- NbVFe₂Sb₂ (P4̄m2): HSE06 (remark: doubtful: it includes the strain energy of another functional's geometry) mixing energy relative to NbFeSb and VFeSb in the F4̄3m structure 14.20 meV/atom